First-principles data

We ran ωB97M-V/SMD//B3LYP-D4 with no outer waters on aqueous [Cu(C2H5O7P2)(H2O)4]⁻ (distorted square pyramidal, doublet, ligand bound by 1 phosphoryl O, protonated at alcohol O and phosphoryl O; ligand, in any protonation state: 1-hydroxyethane-1,1-diphosphonate) and found that its Wiberg bond order from Cu to the ligand's phosphoryl O is 0.26, its lowest Cu–O(H2O) WBI is 0.08 and its largest Cu–O(water) Wiberg bond index is 0.20.